First-principles data

When tetragonal zirconium orthogermanate (ZrGeO4) in I4_1/a is calculated with r2SCAN meta-GGA, the r²SCAN fraction of the positive part of CTE(300 K) compensated by modes with γ_i < 0 is 2 %, the orientationally averaged coefficient of linear thermal expansion α_L at 300 K from fully quasiharmonic r²SCAN calculations is 4.9 ×10⁻⁶ K⁻¹, the largest principal thermal expansion coefficient at 300 K calculated with r2SCAN is 7.4 ×10⁻⁶ K⁻¹, the minimum principal CTE α_min at 300 K (r2SCAN) is 3.5 ×10⁻⁶ K⁻¹, the minimum axial CTE at 300 K (r2SCAN) is 3.5 ×10⁻⁶ K⁻¹ and the r2SCAN thermal expansion anisotropy α_max − α_min over the three axes at 300 K is 3.85 ×10⁻⁶ K⁻¹.